Calculated properties

r2SCAN+rVV10 predicts that polar orthorhombic (Pca21) ZrO2 with uncompensated vacancies on 1.56% of the O sites (clamped to the polar phase's (001) plane at -2% biaxial strain, in its own lowest orientation, Zr32O63 cell) has an average Bader charge of Zr of 2.65 e and an average Bader charge of O of -1.35 e.
r2SCAN+rVV10 gives non-centrosymmetric orthorhombic Pca21 ZrO2 co-substituted with N on 1.56% of the anion positions and Cl on 1.56% of the anion positions (no applied stress or strain, modeled with a Zr32O62NCl cell) an average Bader charge of Zr of 2.68 e, an average Bader charge of O of -1.34 e, an average Bader charge of N of -1.66 e and an average Bader charge of Cl of -0.70 e.